Simulation summary

| Formula | Space group | Theory | Remark | Result |
|---|---|---|---|---|
| SrMgZn | P4/nmm | HSE06 | - | ΔEf -0.16 eV/atom |
| triclinic Ba₄SiGe₃O₁₂ | P1, triclinic | PBEsol | - | harmonic mean of the directional hole effective masses 3.719 m0; GH 26.43 GPa; E_Hill 68.54 GPa; frequency of the highest optical mode at Γ in the computed cell 978.7 cm⁻¹; excess enthalpy over a mechanical mixture of P212121 BaSiO₃ and P212121 BaGeO₃ 2.304 meV atom⁻¹; νH 0.296 |
| orthorhombic Rb₂PdF₃Br | Amm2, orthorhombic | DD-RSH-CAM | - | calculated VBM–CBM gap 6.09 eV |
| monoclinic SnPt₂S₂Se₄ | C2/m, monoclinic | SCAN+rVV10 | - | volume per atom 22.1 Å3/atom |
| tetragonal Ca₂InO₃F | P4/nmm, tetragonal | vdW-DF3-opt1 | - | volume per atom 14.4 Å3/atom |
| rhombohedral Pt₂Ag₃ | R3̄m, rhombohedral | EAM (force field) | without LO-TO splitting | top zone-centre optical mode 179 cm⁻¹ |
| VSn | P6/mmm | HSE06 | doubtful: it includes the strain energy of another functional's geometry | ΔEf -0.14 eV/atom |
| orthorhombic ordered Mg₀.₂₅Zn₀.₇₅O | Cmcm, orthorhombic | PBEsol | without LO-TO splitting | top zone-centre optical mode 590 cm⁻¹ |